Calculated properties

Task: estimate the DFT (r2SCAN) result for MgGa2SiN4 (space group No. 148).
Answer: calculated bandgap energy 2.69 eV

Q: What does r2SCAN+rVV10 give for Ca2Ge3F15 (space group No. 1)?
A: The calculated bandgap energy is 5.66 eV.

Q: What does hybrid DFT (HSE06) give for LiAlSiS4 (space group No. 82)?
A: The calculated bandgap energy is 4.23 eV.

Task: estimate the DFT (r2SCAN) result for V2GeSi3 (space group No. 99).
Answer: calculated bandgap energy 0.00 eV

Task: estimate the hybrid DFT (HSE06) result for In4C6Te5 (space group R3m).
Answer: calculated bandgap energy 0.09 eV

Task: estimate the hybrid DFT (HSE06) result for Mg8TiSn7N16 (space group R-3m).
Answer: calculated bandgap energy 2.90 eV

Task: estimate the hybrid DFT (HSE06) result for LiSiAsO5 (space group P321).
Answer: calculated bandgap energy 4.47 eV

Task: estimate the DD-r2SCANH result for Be4B6O12S (space group No. 161).
Answer: calculated bandgap energy 9.27 eV

Q: What does HSEsol give for BeZnAs2 (beryllium zinc arsenide) (space group No. 29)?
A: The calculated bandgap energy is 0.84 eV.

Q: What does hybrid DFT (HSE06) give for Cu2BeGeS4 (space group No. 82)?
A: The calculated bandgap energy is 2.20 eV.

Q: What does an optimally tuned hybrid with spin-orbit coupling give for CuAlSi2As4 (space group I-4)?
A: The calculated bandgap energy is 1.43 eV.

Task: estimate the DD-RSH-CAM with spin-orbit coupling result for Rh2O3 (rhodium oxide) (space group No. 206).
Answer: calculated bandgap energy 1.86 eV
Experimentally, Rh2O3 (Rh2O3-I, corundum, R-3c) has an optical gap of 1.22 eV (indirect, weak transition near 830 nm, reflectance).

Task: estimate the hybrid DFT (HSE06) result for PbV4O12 (space group Pbcn).
Answer: calculated bandgap energy 2.50 eV

Q: What does hybrid DFT (HSE06) give for In2Se3 (indium selenide) (space group No. 36)?
A: The calculated bandgap energy is 0.92 eV.
When In2Se3 (phase not stated) is measured, the band gap is 1.25 eV (298 K).

Task: estimate the vdW-DF3-opt2 result for La2Ge3Te5Se5 (space group No. 31).
Answer: calculated bandgap energy 0.00 eV

Q: What does DFT (r2SCAN) give for ScInS2 (space group R-3m)?
A: The calculated bandgap energy is 0.62 eV.

Q: What does QSGW give for MgZnTe2 (magnesium zinc telluride) (space group No. 122)?
A: The calculated bandgap energy is 3.65 eV.

Task: estimate the an optimally tuned hybrid result for Si16BC14N (space group P-42m).
Answer: calculated bandgap energy 2.22 eV

Q: What does DD-r2SCANH with spin-orbit coupling give for Mg3GeSb4(BF4)4F18 (space group No. 148)?
A: The calculated bandgap energy is 9.41 eV.

Task: estimate the hybrid DFT (HSE06) result for AgNiCoO4 (space group Pnma).
Answer: calculated bandgap energy 1.34 eV

Task: estimate the DD-RSH-CAM with spin-orbit coupling result for Be2ZrGeN4 (space group No. 121).
Answer: calculated bandgap energy 4.33 eV

Q: What does DFT (r2SCAN) give for HfGeS3 (space group Pnma)?
A: The calculated bandgap energy is 1.36 eV.

Q: What does DFT (r2SCAN) give for spinel Ni3O4?
A: The calculated bandgap energy is 0.00 eV.

Q: What does hybrid DFT (HSE06) give for WCrSi4 (tungsten chromium silicide) (space group No. 181)?
A: The calculated bandgap energy is 1.15 eV.